Computed values

Crystal; Symmetry; System; Method; Change in volume [%]
Sn2ZrPbO6; P4mm; at 2.5 GPa; DFT-HSE06; -1.648